formula & case & theory & remark & result \\
\hline
β-Si3N4(0001) with 6.0 NH2 and 6.0 NH per nm² & reaction N-SiH2Cl* + N → N-SiHCl* + NH (hydrogen abstraction by a radical; following N-H* + SiH2Cl2 → N-SiH2Cl* + HCl; the grafted Si is bonded to one NH of the surface), 1.50 nm² cell & transition-state theory on r2SCAN+rVV10 & not checked against measurements & log10(r/s⁻¹) per free site from the gas at 1 Torr and 100 °C 1.7; log10(r/s⁻¹) per free site from the gas at 1 Torr and 200 °C 2.4; log10(r/s⁻¹) per free site from the gas at 1 Torr and 300 °C 2.8; log10(r/s⁻¹) per free site from the gas at 1 Torr and 400 °C 3.1; log10 k for the surface reaction of the adsorbed reactant (k in s⁻¹, 100 °C) 8.1 \\
α-cristobalite SiO$_{2}$(101) slab with 4.9 single Si–OH groups per square nanometer of surface & reaction O-H* + SiH3Me → O-SiH2Me* + H2 (first ligand exchange), in-plane supercell area of 1.63 nm² & transition-state theory on HSE06-D3(BJ)//r2SCAN+rVV10 with a ωB97M-V cluster correction & r2SCAN+rVV10 missed its lab check on barriers & log10(r/s⁻¹) per free site from the gas at 1 Torr and 100 °C -16.9; log10(r/s⁻¹) per free site from the gas at 1 Torr and 200 °C -13.0; log10(r/s⁻¹) per free site from the gas at 1 Torr and 300 °C -10.5; log10(r/s⁻¹) per free site from the gas at 1 Torr and 400 °C -8.7; log10 k for the surface reaction of the adsorbed reactant (k in s⁻¹, 100 °C) -11.2; log10 k for the surface reaction of the adsorbed reactant (k in s⁻¹, 200 °C) -6.5 \\
InF$_{3}$ (01-12) & ligand transfer F* + HBr → Br* + HF, which hands Br to a top In atom (originally bonded to 6 F), surface area of 1.17 nm² per cell & transition-state theory on ωB97M-V//r2SCAN+rVV10 & r2SCAN+rVV10 missed its lab check on barriers & log10(rate/s⁻¹) per free site, from the gas at 1 Torr and 150 °C 4.6; log10(rate/s⁻¹) per free site, from the gas at 1 Torr and 250 °C 4.3; log10(rate/s⁻¹) per free site, from the gas at 1 Torr and 350 °C 4.1; log10 k (k in s⁻¹) at 150 °C, starting from the adsorbed state 10.6; log10 k (k in s⁻¹) at 250 °C, starting from the adsorbed state 10.9; log10 k (k in s⁻¹) at 350 °C, starting from the adsorbed state 11.2 \\
fluorinated bixbyite In$_{2}$O$_{3}$(111), F areal density 3.4 × 10¹⁴ cm⁻² & ligand transfer F* + HBr → Br* + HF, which hands Br to a top In atom (originally bonded to 3 O and 3 F), surface area of 1.78 nm² per cell & transition-state theory on rev-vdW-DF2//r2SCAN+rVV10 & r2SCAN+rVV10 missed its lab check on barriers; a barrierless path may exist & log10(rate/s⁻¹) per free site, from the gas at 1 Torr and 150 °C -0.8; log10(rate/s⁻¹) per free site, from the gas at 1 Torr and 250 °C -0.2; log10(rate/s⁻¹) per free site, from the gas at 1 Torr and 350 °C 0.2 \\
monolayer MoS2, with one top S in 16 missing & reaction TiCl4 → TiCl3* + Cl* (dissociative adsorption), A = 1.40 nm² per surface cell & transition-state theory on HSE06-D3(BJ)//r2SCAN+rVV10 & r2SCAN+rVV10 missed its lab check on barriers; a spin crossing wasn't calculated; the saddle may be that of another motion & log10(rate/s⁻¹) per free site from the gas at 1 Torr, 100 °C 3.1; log10(rate/s⁻¹) per free site from the gas at 1 Torr, 200 °C 2.6; log10(rate/s⁻¹) per free site from the gas at 1 Torr, 300 °C 2.3; log10(rate/s⁻¹) per free site from the gas at 1 Torr, 400 °C 2.1; log10 k (s⁻¹) for barrier crossing from the adsorbed state, 100 °C 4.2; log10 k (s⁻¹) for barrier crossing from the adsorbed state, 200 °C 5.7 \\
(NH$_{2}$ + H)/AlN(10-10) at a coverage of one NH$_{2}$ on each surface Al and one H on each surface N & reaction N-AlMeCl* + H → N-AlCl* + CH4 (ligand's removal by a hydrogen atom; following N-H* + AlMe2Cl → N-AlMeCl* + CH4; the grafted Al is bonded to one N and one NH2 of the surface), in-plane supercell area of 0.93 nm² & transition-state theory on RPBE//r2SCAN+rVV10 & not checked against measurements & log10(r/s⁻¹) per free site from the gas at 1 Torr and 100 °C -3.8; log10(r/s⁻¹) per free site from the gas at 1 Torr and 200 °C -1.9; log10(r/s⁻¹) per free site from the gas at 1 Torr and 300 °C -0.6; log10(r/s⁻¹) per free site from the gas at 1 Torr and 400 °C 0.3 \\
hydroxylated HfO$_{2}$(-111) of the monoclinic phase, with 2.3 terminal and 2.3 bridging OH groups per nm² & reaction O-BCl2* + H2O → O-BCl(OH)* + HCl (co-reactant's ligand exchange; following O-H* + BCl3 → O-BCl2* + HCl; the grafted B is bonded to two O of the surface), in-plane supercell area of 1.31 nm² & transition-state theory on RPBE//r2SCAN+rVV10 & r2SCAN+rVV10 missed its lab check on barriers; the barrier may be largely the molecule's release from another site; the reference surface relaxed to a lower form & log10(r/s⁻¹) per free site from the gas at 1 Torr and 300 °C -2.7; log10(r/s⁻¹) per free site from the gas at 1 Torr and 400 °C -1.8; log10 k for the surface reaction of the adsorbed reactant (k in s⁻¹, 100 °C) -2.7; log10 k for the surface reaction of the adsorbed reactant (k in s⁻¹, 200 °C) 0.8; log10 k for the surface reaction of the adsorbed reactant (k in s⁻¹, 300 °C) 3.1; log10 k for the surface reaction of the adsorbed reactant (k in s⁻¹, 400 °C) 4.7 \\
LiF (100) & ligand transfer F* + BBr3 → Br* + BFBr2, which hands Br to a top Li atom (originally bonded to 5 F), surface area of 1.18 nm² per cell & transition-state theory on r2SCAN+rVV10 & this method missed its lab check on barriers; a lower path may exist; the saddle may be that of another motion & log10(rate/s⁻¹) per free site, from the gas at 1 Torr and 150 °C 4.5; log10(rate/s⁻¹) per free site, from the gas at 1 Torr and 250 °C 3.9; log10(rate/s⁻¹) per free site, from the gas at 1 Torr and 350 °C 3.5; log10 k (k in s⁻¹) at 150 °C, starting from the adsorbed state 6.4; log10 k (k in s⁻¹) at 250 °C, starting from the adsorbed state 7.6; log10 k (k in s⁻¹) at 350 °C, starting from the adsorbed state 8.4 \\
SH,H-co-terminated Ge(100)-(2×1), one SH and one H per dimer, with same-side placement of every SH in the row & etch step (*Ge)2(*GeH)Ge(SH) + HF(g) → (*Ge)2GeF(SH) + *GeH2 (HF breaking the Ge-Ge dimer bond), initial geometry of the site Ge: Ge–S 2.26 Å, Ge–Ge 2.45, 2.46 and 2.50 Å, 1.28 nm² in-plane cell & transition-state theory on RPBE//r2SCAN+rVV10 & r2SCAN+rVV10 missed its lab check on barriers & log10(rate/s⁻¹) per free site, from the gas at 1 Torr and 25 °C -20.7; log10(rate/s⁻¹) per free site, from the gas at 1 Torr and 250 °C -10.5; log10(rate/s⁻¹) per free site, from the gas at 1 Torr and 600 °C -4.9; log10 k (k in s⁻¹) at 25 °C, starting from the adsorbed state -13.6 \\
unpassivated GaAs(110) surface & etch step *Ga + *AsH2 + HBr(g) → *Ga-Br + AsH3(g) (HBr turning AsH2 into AsH3; once the site has reacted with 2 HBr), simulation cell of 1.35 nm² & transition-state theory on rev-vdW-DF2//r2SCAN+rVV10 & not checked against measurements; the barrier may be largely the molecule's release from another site & log10(r/s⁻¹) for barrier crossing per vacant site from the gas at 1 Torr and 250 °C 4.3; log10(r/s⁻¹) for barrier crossing per vacant site from the gas at 1 Torr and 600 °C 3.6; log₁₀ of the surface reaction rate constant k (s⁻¹) from the adsorbed state at 25 °C 5.4; log₁₀ of the surface reaction rate constant k (s⁻¹) from the adsorbed state at 250 °C 8.3; log₁₀ of the surface reaction rate constant k (s⁻¹) from the adsorbed state at 600 °C 9.9 \\
Si$_{0.5}$Ge$_{0.5}$(100)(2×1) with two H per dimer (one on each atom) & etch step (*Ge)(*Si)Ge(OH)2 + H2O(g) → (*Ge)Ge(OH)3 + *SiH (H2O breaking the Ge-Si back bond; once the site has reacted with 1 H2O), Ge site (starting bonds O 1.79, O 1.80, Si 2.40, Ge 2.44 Å) whose 2.40 Å bond is broken, cell area 1.22 nm² & transition-state theory on RPBE//r2SCAN+rVV10 & r2SCAN+rVV10 missed its lab check on barriers; one random arrangement of the alloy & log10(r/s⁻¹) for barrier crossing per vacant site from the gas at 1 Torr and 25 °C -23.7; log10(r/s⁻¹) for barrier crossing per vacant site from the gas at 1 Torr and 250 °C -12.7; log10(r/s⁻¹) for barrier crossing per vacant site from the gas at 1 Torr and 600 °C -6.8; log₁₀ of the surface reaction rate constant k (s⁻¹) from the adsorbed state at 25 °C -15.4 \\
fluorinated β-Ga$_{2}$O$_{3}$(010) slab with a terminal F density of 2.9 nm⁻² and a bridging F density of 8.7 nm⁻² & etch step HCl(g) → Cl (on 1 Ga) + H (on 1 O) (HCl splitting its H-Cl bond, starting over Ga and O), simulation cell of 1.37 nm² & transition-state theory on HSE06-D3(BJ)//r2SCAN+rVV10 & not checked against measurements; the surface is metastable, as it has a lower form & log10(r/s⁻¹) for barrier crossing per vacant site from the gas at 1 Torr and 25 °C 4.1; log10(r/s⁻¹) for barrier crossing per vacant site from the gas at 1 Torr and 250 °C 3.3; log10(r/s⁻¹) for barrier crossing per vacant site from the gas at 1 Torr and 600 °C 3.0; log₁₀ of the surface reaction rate constant k (s⁻¹) from the adsorbed state at 25 °C 4.6; log₁₀ of the surface reaction rate constant k (s⁻¹) from the adsorbed state at 250 °C 8.0; log₁₀ of the surface reaction rate constant k (s⁻¹) from the adsorbed state at 600 °C 9.9 \\
CuCl (110) & ligand transfer Cl* + HCOOH → HCOO* + HCl, which hands HCOO to a top Cu atom (originally bonded to 3 Cl), surface area of 1.60 nm² per cell & transition-state theory on RPBE//r2SCAN+rVV10 & r2SCAN+rVV10 missed its lab check on barriers; a lower path may exist; the whole slab distorted, so it may not be the real surface & log10(rate/s⁻¹) per free site, from the gas at 1 Torr and 150 °C -15.0; log10(rate/s⁻¹) per free site, from the gas at 1 Torr and 250 °C -11.9; log10(rate/s⁻¹) per free site, from the gas at 1 Torr and 350 °C -9.8 \\
H-passivated Ge(001)-(2×1) & reaction SiH4(g) + H* → SiH3* + H2(g) (exchange with a surface group; the molecule's Si atom gives one of its own H atoms to the leaving group, and takes the surface's) at a surface Sn atom next to Ge, A = 2.56 nm² per surface cell & transition-state theory on RPBE//r2SCAN+rVV10 & not checked against measurements; a lower path may exist & log10(rate/s⁻¹) per free site from the gas at 1 Torr, 300 °C -15.2; log10(rate/s⁻¹) per free site from the gas at 1 Torr, 400 °C -12.1; log10(rate/s⁻¹) per free site from the gas at 1 Torr, 500 °C -9.8 \\
H:Si(100)-2×1 with both atoms of every dimer singly terminated & reaction Si-H* + TaCl5 → Si-Cl* + TaHCl4 (ligand's swap with surface hydrogen), in-plane supercell area of 1.18 nm² & transition-state theory on RPBE//r2SCAN+rVV10 & not checked against measurements & log10(r/s⁻¹) per free site from the gas at 1 Torr and 100 °C -19.5; log10(r/s⁻¹) per free site from the gas at 1 Torr and 200 °C -15.3; log10(r/s⁻¹) per free site from the gas at 1 Torr and 300 °C -12.6; log10(r/s⁻¹) per free site from the gas at 1 Torr and 400 °C -10.7 \\
bare rutile GeO2(110) & etch step PF3(g) → F (on 1 Ge) + PF2 (on 1 O) (PF3 breaking its P-F bond), 1.07 nm² cell & transition-state theory on r2SCAN+rVV10 & not checked against measurements; sensitive to the slab's thickness & log10(r/s⁻¹) for barrier crossing per vacant site from the gas at 1 Torr and 250 °C 1.0; log10(r/s⁻¹) for barrier crossing per vacant site from the gas at 1 Torr and 600 °C 1.1; log₁₀ of the surface reaction rate constant k (s⁻¹) from the adsorbed state at 25 °C -0.2; log₁₀ of the surface reaction rate constant k (s⁻¹) from the adsorbed state at 250 °C 5.1; log₁₀ of the surface reaction rate constant k (s⁻¹) from the adsorbed state at 600 °C 8.0 \\
a-InGaZnO$_{4}$ surface with an areal OH density of 6.9 × 10¹⁴ cm⁻² & reaction O-H* + SiCl4 → O-SiCl3* + HCl (first ligand exchange), in-plane supercell area of 1.16 nm² & transition-state theory on RPBE//r2SCAN+rVV10 & r2SCAN+rVV10 missed its lab check on barriers; a higher saddle may lie on the way; one patch of a glass that a learned potential made & log10(r/s⁻¹) per free site from the gas at 1 Torr and 100 °C -6.3; log10(r/s⁻¹) per free site from the gas at 1 Torr and 200 °C -4.8; log10(r/s⁻¹) per free site from the gas at 1 Torr and 300 °C -3.7; log10(r/s⁻¹) per free site from the gas at 1 Torr and 400 °C -3.0 \\
unpassivated In$_{0.5}$Ga$_{0.5}$As(110) surface & etch step *AsH + HF(g) → F (on 1 Ga) + *AsH-H (HF splitting its H-F bond; once the site has reacted with 1 HF), simulation cell of 1.46 nm² & transition-state theory on HSE06-D3(BJ)//r2SCAN+rVV10 & not checked against measurements; a lower path may exist; the alloy is an ordered stand-in & log10(r/s⁻¹) for barrier crossing per vacant site from the gas at 1 Torr and 250 °C -0.8; log10(r/s⁻¹) for barrier crossing per vacant site from the gas at 1 Torr and 600 °C 1.3; log₁₀ of the surface reaction rate constant k (s⁻¹) from the adsorbed state at 25 °C -10.2; log₁₀ of the surface reaction rate constant k (s⁻¹) from the adsorbed state at 250 °C 0.6; log₁₀ of the surface reaction rate constant k (s⁻¹) from the adsorbed state at 600 °C 6.4 \\
F-terminated α-Al$_{2}$O$_{3}$(0001) (10.2 F/nm²) & ligand transfer F* + SiCl4 → Cl* + SiFCl3, which hands Cl to a top Al atom (originally bonded to 2 O and 2 F; already with 1 Cl in place of as many F), surface area of 1.37 nm² per cell & transition-state theory on HSE06-D3(BJ)//r2SCAN+rVV10 & r2SCAN+rVV10 missed its lab check on barriers; a lower path may exist; the products lie above the transition state; the starting surface has a lower form & log10(rate/s⁻¹) per free site, from the gas at 1 Torr and 150 °C -15.9; log10(rate/s⁻¹) per free site, from the gas at 1 Torr and 250 °C -12.7; log10(rate/s⁻¹) per free site, from the gas at 1 Torr and 350 °C -10.5; log10 k (k in s⁻¹) at 150 °C, starting from the adsorbed state -9.3; log10 k (k in s⁻¹) at 250 °C, starting from the adsorbed state -5.3; log10 k (k in s⁻¹) at 350 °C, starting from the adsorbed state -2.6 \\
clean AlAs(001)-c(4×4)β surface & reaction HCl(g) → Cl* + H* (dissociative adsorption) at the two atoms of one dimer (bare As and bare As), centrally placed dimer of its block, 1.28 nm² slab cell & transition-state theory on RPBE//r2SCAN+rVV10 & r2SCAN+rVV10 missed its lab check on barriers & log10(r/s⁻¹) per free site from the gas at 1 Torr and 400 °C -4.9; log10(r/s⁻¹) per free site from the gas at 1 Torr and 550 °C -3.3; log10(r/s⁻¹) per free site from the gas at 1 Torr and 700 °C -2.3 \\
hydroxylated anatase TiO2(001), with 4.7 terminal OH per nm² & reaction OH* + NH3 → NH2* + H2O (surface group's replacement), 1.28 nm² cell & transition-state theory on ωB97M-V//r2SCAN+rVV10 & not checked against measurements; a barrierless path may exist; the barrier may be largely the molecule's release from another site; the products lie above the transition state & log10(rate/s⁻¹) per free site from the gas at 1 Torr, 100 °C -3.2; log10(rate/s⁻¹) per free site from the gas at 1 Torr, 200 °C -2.0; log10(rate/s⁻¹) per free site from the gas at 1 Torr, 300 °C -1.3; log10(rate/s⁻¹) per free site from the gas at 1 Torr, 400 °C -0.7; log10 k (s⁻¹) for barrier crossing from the adsorbed state, 100 °C -2.3; log10 k (s⁻¹) for barrier crossing from the adsorbed state, 200 °C 0.9 \\